Computed values

the reaction SiH3N(C(CH3)(NCH3))(CH3)* → Me-amd* + SiH3* on Ru(10-15), Me-amd: N,N'-dimethylacetamidinate | optB88-vdW//rev-vdW-DF2 (remark: not checked against measurements) | ΔE$_{rxn}$ (species adsorbed separately) -0.26 eV